Computed values

Crystal; Symmetry; System; Method; Remark; Result
a-Ga-Zn-O (cation ratio Ga:Zn = 1:2); -; "O atom (bonded to 1 Ga and 3 Zn; 2.60 Å from the defect) at an O vacancy (charge +2; the missing O was bonded to 1 Ga and 3 Zn; nearest metals Ga at 2.1 Å, Zn at 2.2 Å, Zn at 2.4 Å, Zn at 3.1 Å and Zn at 3.1 Å)"; r2SCAN; "not checked against measurements; a learned potential made the glass; without the cell's charged background, about 0.2 eV higher per unit of positive charge; with the core hole its sign may differ"; "O 1s binding energy shift in the initial-state approximation, relative to the O mean in the pristine film 0.65 eV; initial-state oxygen 1s core-electron binding energy minus that of the same atom without the defect 0.48 eV"
low-density amorphous structure of InGaZnO₄ at 4.75 grams per cubic centimetre; -; "O atom (bonded to 2 In and 1 Zn; 3.38 Å from the defect) at an O vacancy holding one H (charge +1; as H on metal; the missing O was bonded to 2 Ga and 1 Zn; nearest metals Zn at 2.0 Å, Ga at 2.5 Å, Ga at 3.3 Å, In at 3.6 Å and In at 3.7 Å)"; LAK on r²SCAN geometries; "such values missed their lab check; a learned potential made the glass; includes a lasting rearrangement of the glass"; ¹⁷O NMR quadrupolar coupling parameter C_Q 4.59 MHz
OBO* → BO* + O* on Mo(321); -; -; rev-vdW-DF2; this method missed its lab check; energy barrier for the surface reaction from the adsorbed initial state 0.82 eV
diamond-cubic Ge; Fd-3m; Ar migration by the interstitial mechanism, path: the lowest for long-range travel, charge 0; HSE06; the same calculation in r2SCAN missed its lab check; "minimum eigenvalue of ΔPij = Pij(saddle) − ⟨Pij(ground state)⟩, averaged over orientations, P being the elastic dipole tensor (positive for expansion) -11.7 eV; second-largest eigenvalue of the migration dipole tensor P_sad − ⟨Pgs⟩, ground state averaged over its orientations, positive sign for dilation 7.8 eV; highest principal value of the activation elastic dipole tensor (saddle point minus orientation-averaged ground state, positive for expansion) 7.8 eV"